{"formula": "niobium trialuminide (NbAl₃)", "sg": "I4/mmm", "case": "Cd impurity, chemical-potential range limited by precipitation of the pure elements or by vacancies forming spontaneously, without other compounds as competing phases", "xc": "r2SCAN", "remark": "this method missed its lab check", "Nb-rich equilibrium activation enthalpy of diffusion via V_Al, with its most stable site as the zero of energy [eV]": 2.88, "equilibrium Ea for Al-vacancy-assisted diffusion from the ground-state site, Al-rich [eV]": 3.52}
{"formula": "ScAl", "sg": "Pm3̄m", "case": "Re impurity, chemical-potential range limited by precipitation of the pure elements or by vacancies forming spontaneously, without other compounds as competing phases", "xc": "RPBE on r2SCAN geometries", "remark": "the same calculation in r2SCAN missed its lab check", "Sc-rich equilibrium activation enthalpy of diffusion via V_Al, with its most stable site as the zero of energy [eV]": 3.12, "equilibrium Ea for Al-vacancy-assisted diffusion from the ground-state site, Al-rich [eV]": 3.98}
{"formula": "nickel monoaluminide (NiAl)", "sg": "Pm3̄m", "case": "Y impurity, chemical-potential range limited by precipitation of the pure elements or by vacancies forming spontaneously, without other compounds as competing phases", "xc": "RPBE on r2SCAN geometries", "remark": "the same calculation in r2SCAN missed its lab check", "Ni-rich equilibrium activation enthalpy of diffusion via V_Al, with its most stable site as the zero of energy [eV]": 2.13, "equilibrium Ea for Al-vacancy-assisted diffusion from the ground-state site, Al-rich [eV]": 3.17}
{"formula": "titanium trialuminide (TiAl₃)", "sg": "I4/mmm", "case": "Y impurity, chemical-potential range limited by precipitation of the pure elements or by vacancies forming spontaneously, without other compounds as competing phases", "xc": "optB86b-vdW on r2SCAN geometries", "remark": "the same calculation in r2SCAN missed its lab check", "Ti-rich equilibrium activation enthalpy of diffusion via V_Al, with its most stable site as the zero of energy [eV]": 2.82, "equilibrium Ea for Al-vacancy-assisted diffusion from the ground-state site, Al-rich [eV]": 5.27}
{"formula": "Ni₂Al₃", "sg": "P3̄m1", "case": "Co impurity, chemical-potential range limited by precipitation of the pure elements or by vacancies forming spontaneously, without other compounds as competing phases", "xc": "RPBE on r2SCAN geometries", "remark": "the same calculation in r2SCAN missed its lab check; this route is in doubt", "Ni-rich equilibrium activation enthalpy of diffusion via V_Al, with its most stable site as the zero of energy [eV]": 3.04, "equilibrium Ea for Al-vacancy-assisted diffusion from the ground-state site, Al-rich [eV]": 6.51}
{"formula": "AuAl2", "sg": "Fm-3m", "case": "dissolved Re, rich limits set by the pure elements or spontaneous vacancies, ignoring other compounds", "xc": "optB86b-vdW on r2SCAN geometries", "remark": "the same calculation in r2SCAN missed its lab check; a moment differs between the k-meshes; this route is in doubt", "Au-rich equilibrium activation enthalpy of diffusion via V_Al, with its most stable site as the zero of energy [eV]": 2.54, "equilibrium Ea for Al-vacancy-assisted diffusion from the ground-state site, Al-rich [eV]": 5.18}
{"formula": "OsAl", "sg": "Pm-3m", "case": "dissolved Mo, rich limits set by the pure elements or spontaneous vacancies, ignoring other compounds", "xc": "r2SCAN", "remark": "this method missed its lab check", "Os-rich equilibrium activation enthalpy of diffusion via V_Al, with its most stable site as the zero of energy [eV]": 7.35, "equilibrium Ea for Al-vacancy-assisted diffusion from the ground-state site, Al-rich [eV]": 8.62}
{"formula": "PtAl2", "sg": "Fm-3m", "case": "dissolved Rh, rich limits set by the pure elements or spontaneous vacancies, ignoring other compounds", "xc": "optB86b-vdW on r2SCAN geometries", "remark": "the same calculation in r2SCAN missed its lab check", "Pt-rich equilibrium activation enthalpy of diffusion via V_Al, with its most stable site as the zero of energy [eV]": 2.08, "equilibrium Ea for Al-vacancy-assisted diffusion from the ground-state site, Al-rich [eV]": 6.71}